Computed values

Calculations on AlNbTiC [#187] with r²SCAN yield a permittivity at 633 nm (ε1) of 4.2 and a permittivity at 633 nm (ε2) of 16. Calculations on MgRh4Zn3 [R-3m] with r²SCAN yield a permittivity at 633 nm (ε1) of -2.4 and a permittivity at 633 nm (ε2) of 9.8. Calculations on Zn8PdSc3 [#160] with r²SCAN yield a permittivity at 633 nm (ε1) of -6.3 and a permittivity at 633 nm (ε2) of 18. With r²SCAN, we obtain for ScCu2As2 [P-3m1] a permittivity at 633 nm (ε1) of 3.9 and a permittivity at 633 nm (ε2) of 10. Calculations on Ta2NbW3Mo6 [Immm] with r²SCAN yield a permittivity at 633 nm (ε1) of -2.9 and a permittivity at 633 nm (ε2) of 22. Calculations on ZnIr2RuMg2Y3 [#38] with r²SCAN yield a permittivity at 633 nm (ε1) of -0.65 and a permittivity at 633 nm (ε2) of 25. With r²SCAN, we obtain for RhCr5 [#123] a permittivity at 633 nm (ε1) of 8.5 and a permittivity at 633 nm (ε2) of 27. Calculations on Pd6NaSi4 [#187] with r²SCAN yield a permittivity at 633 nm (ε1) of -1.6 and a permittivity at 633 nm (ε2) of 14.